{"formula": "single Pt atom adsorbed on the pristine β-Si3N4(0001) surface", "case": "unreacted with the surface", "xc": "r²SCAN+rVV10", "remark": "this method missed its lab check; the surface is metastable, as it has a lower form", "binding energy against the free atom (positive if bound) [eV]": 5.59}
{"formula": "volume diffusion of Zn in fcc Cu", "xc": "RPBE", "remark": "the same calculation in r2SCAN missed its lab check", "energy of the substitutional Zn above the most stable state of Zn there [eV]": 0.00, "energy of the pair of substitutional Zn and a vacancy on Cu sites above the most stable state of Zn there [eV]": 0.94}
{"formula": "0.25 ML O(hcp)/Ru(0001)-(2×2)", "case": "C atom (in CF; bonded to F, and to 3 Ru of the surface) of reacted CF2 (split into CF (on Ru) and F (on Ru)), areal coverage of 0.99 per square nanometer", "xc": "r²SCAN ΔSCF on r²SCAN+rVV10 geometries", "remark": "its lab check passed, but had no case like this; other products may be lower", "core-level C 1s binding energy (from the Fermi level, calibrated to one measured line) [eV]": 284.97}
{"formula": "Cl on O's site in amorphous In-Ga-Zn oxide (In:Ga:Zn = 5:1:6)", "case": "at an O site originally bonded to In at 2.14 Å, In at 2.20 Å, In at 2.21 Å", "xc": "HISS", "remark": "a learned potential made the glass; not checked against measurements; one site in one model", "reaction energy of filling the O vacancy (negative if favourable) (from ½Cl2, charge 0 when empty and +1 when filled, Fermi level at the conduction band minimum) [eV]": -1.50, "reaction energy of filling the O vacancy (negative if favourable) (from ½Cl2, charge +2 when empty and +1 when filled, Fermi level at the conduction band minimum) [eV]": -1.71}
{"formula": "low-density amorphous InGaZnO4 (5.24 g/cm³)", "case": "In atom (bonded to 6 O; to 5 O without the defect; 2.72 Å from the defect) at interstitial H (charge -1; as a hydroxyl; nearest metals Zn at 2.4 Å, Ga at 2.6 Å, In at 2.6 Å, In at 2.7 Å and Ga at 2.9 Å)", "xc": "HSE06 on r²SCAN geometries", "remark": "such values missed their lab check, which had only other elements; a learned potential made the glass; metals trap two of the electrons, and in HSE06 such forms are almost never as stable as charge +1", "quadrupole coupling C_Q of ¹¹⁵In [MHz]": 187}
{"formula": "wurtzite GaN with Y on 16.7% of the cation sites", "case": "(0001) film at +1% biaxial strain, one quasi-random Ga40Y8N48 cell, single domain", "xc": "DFT-LDA", "remark": "not checked against measurements", "piezoelectric constant e33 [C/m²]": 1.65, "piezoelectric constant e31 [C/m²]": -0.55, "piezoelectric constant e15 [C/m²]": -0.30, "piezoelectric constant e31,f of a clamped film [C/m²]": -1.25}
{"formula": "Ru(0001), with a quarter layer of O in hcp hollows (2×2) versus methylated amorphous SiO2 (a model of SiOCH), with 2.8 Si-CH3 and 1.4 OH per nm²", "case": "initial uptake of bis(ethylcyclopentadienyl)ruthenium with no inhibitor, P_prec = 10 Pa", "xc": "transition-state theory on optB88-vdW//r²SCAN+rVV10 (no better than guessing on published processes)", "remark": "r2SCAN+rVV10 missed its lab check on sticking probabilities; first steps on ideal surfaces, not a film's selectivity; one patch of a glass that a learned potential made; the slab may have a lower form; this approach missed its lab check on selectivity; uptake on O-covered Ru may be too high; uptake on SiOCH may be too high", "log10 of the uptake rate on O-covered Ru over that on SiOCH (250 °C)": 14.7, "log10 of the uptake rate on O-covered Ru over that on SiOCH (350 °C)": 12.4}
{"formula": "reaction IrO(cod)* → IrO* + cod* on Ir(211)", "case": "cod: 1,5-cyclooctadiene", "xc": "harmonic transition-state theory on rev-vdW-DF2", "remark": "this method missed its lab check on barriers", "log10 of the forward rate constant in s⁻¹ (200 °C)": 3.6, "log10 of the forward rate constant in s⁻¹ (300 °C)": 5.3, "log10 of the forward rate constant in s⁻¹ (400 °C)": 6.6, "log10 of the backward rate constant in s⁻¹ (300 °C, per site at unit coverages)": -1.1}